Computed values

rhombohedral Sr2F3Cl [R3m, rhombohedral] by PBEsol (remark: without LO-TO splitting) => highest phonon wavenumber at q = 0 (without LO–TO splitting) 331 cm-1